Computed values

(101) surface of α-cristobalite SiO2 with 4.9 Q³ silanols/nm², band of the O-H stretch of weakly hydrogen-bonded OH bonded to Hf and Si (one mode per cell) at the reacting site after the step B-O-H* + HfCl4 → B-O-HfCl3* + HCl (earlier: BCl3 binds at O-H and loses Cl as HCl, then H2O replaces the grafted group's Cl with OH, releasing HCl (twice)), 1.6 nm² supercell by r2SCAN+rVV10 (remark: not checked against measurements; the product may have lower forms) => IR band intensity per simulation cell (electric field along the surface normal) 44 km/mol